First-principles data

non-crystalline SiO2 with 4.1 surface OH groups per square nanometer, reaction O-H* + MoO2Cl2 → O-MoO2Cl* + HCl at a full inhibitor layer of aniline (bound by aniline + OH* → C6H6N* + H2O; 3.4 per nm²), less one molecule per cell,, 1.45 nm² cell, gas at 10 Pa; transition-state theory on HSE06-D3(BJ)//r²SCAN+rVV10 (remark: not checked against measurements; one patch of a glass that a learned potential made; the slab has a lower form; with estimated vibrations); Arrhenius activation energy Ea with the adsorbed state as initial state, T = 400 °C: 0.99 eV; log10 k_fwd (k_fwd in s⁻¹, adsorbed reactant) at 400 °C: 5.8; log10 of the reverse rate constant in s⁻¹ at 400 °C: 9.4; log10 of the fraction of impinging molecules that react at 400 °C: -6.6
amorphous Si3N4 with 4.3 NH2 and 4.3 NH per nm², reaction N-H* + Ru(C6H6)(chd) → N-Ru(C6H6)(chd·H)* (Ru(C6H6)(chd) = (benzene)(1,3-cyclohexadiene)ruthenium) at a full inhibitor layer of acetic acid (bound by AcOH + NH2* → C2H3O2* + NH3; 4.3 per nm²), 1.16 nm² cell, gas at 10 Pa; transition-state theory on rev-vdW-DF2//r²SCAN+rVV10 (remark: not checked against measurements; a spectator ligand has slipped on or left its metal; its edge-sharing tetrahedra may be unusually reactive; one patch of a glass that a learned potential made; the slab has a lower form; with estimated vibrations); Arrhenius activation energy Ea with the adsorbed state as initial state, T = 250 °C: 2.05 eV; log10 k_fwd (k_fwd in s⁻¹, adsorbed reactant) at 250 °C: -6.5; log10 of the reverse rate constant in s⁻¹ at 250 °C: 12.1; log10 of the site-normalized forward reaction rate in s⁻¹ at 250 °C, treating the reaction as irreversible: -14.5
clean (0001) facet of Ru, reaction Hf(NMe2)4 → C8H23HfN4* + H* (by C-H scission; Hf(NMe2)4 = tetrakis(dimethylamido)hafnium) at a full inhibitor layer of pivalic acid (bound by tBuCOOH → C5H9O2* + ½ H2; 3.8 per nm²), 1.57 nm² cell, gas at 10 Pa; transition-state theory on r²SCAN+rVV10 (remark: not checked against measurements; with estimated vibrations); Arrhenius activation energy Ea with the adsorbed state as initial state, T = 250 °C: 1.23 eV; log10 of the prefactor of the reaction from the adsorbed state in s⁻¹ at 250 °C: 8.6; log10 k_fwd (k_fwd in s⁻¹, adsorbed reactant) at 250 °C: -3.3; log10 of the reverse rate constant in s⁻¹ at 250 °C: 8.3; log10 of the fraction of impinging molecules that react at 250 °C: -16.9
clean (110) facet of W, reaction Ta(NMe2)5 → Ta(NMe2)4* + NMe2* (Ta(NMe2)5 = pentakis(dimethylamido)tantalum) at a full inhibitor layer of butanethiol (bound by BuSH → C4H9* + S* + ½ H2; 2.7 per nm²), less one molecule per cell,, 1.48 nm² cell, gas at 10 Pa; transition-state theory on rev-vdW-DF2//r²SCAN+rVV10 (remark: not checked against measurements; from a constrained structure, not a true saddle; the inhibitors move aside, over an unknown barrier; with estimated vibrations); Arrhenius activation energy Ea with the adsorbed state as initial state, T = 250 °C: 1.11 eV; log10 k_fwd (k_fwd in s⁻¹, adsorbed reactant) at 250 °C: -1.1; log10 of the site-normalized forward reaction rate in s⁻¹ at 250 °C, treating the reaction as irreversible: -7.3
non-crystalline Al2O3 with 7.2 surface OH groups per square nanometer, reaction O-H* + Zr(NMe2)4 → O-Zr(NMe2)3* + HNMe2 (Zr(NMe2)4 = tetrakis(dimethylamido)zirconium), 1.11 nm² cell, gas at 10 Pa; transition-state theory on rev-vdW-DF2//r²SCAN+rVV10 (remark: this method missed its lab check on sticking probabilities; crowded by its periodic images; includes a surface proton's move; one patch of a glass that a learned potential made; the slab has a lower form); Arrhenius activation energy Ea with the adsorbed state as initial state, T = 250 °C: 0.06 eV; log10 k_fwd (k_fwd in s⁻¹, adsorbed reactant) at 250 °C: 11.2